Computed values

Calculations on RhSnF7 in C2221 with r2SCAN meta-GGA yield a cell volume per atom of 12.5 Å3/atom.
Calculations on monoclinic CuV$_{2}$O$_{6}$ in #15 with r2SCAN+U yield a surface V_O formation energy of 2.47 eV.